Simulation summary

low-density a-InGaZnO4 (ρ = 5.53 g/cm³), Zn atom (bonded to 4 O; 2.14 Å from the defect) at an O vacancy (charge +2; the missing O was bonded to 2 Ga and 2 Zn; nearest metals Zn at 2.1 Å, Ga at 2.3 Å, Ga at 2.4 Å, Zn at 2.4 Å and Ga at 2.9 Å) by r²SCAN (remark: such values missed their lab check; a learned potential made the glass) => zinc-67 quadrupolar coupling C_Q -17.3 MHz, EFG tensor asymmetry 0.68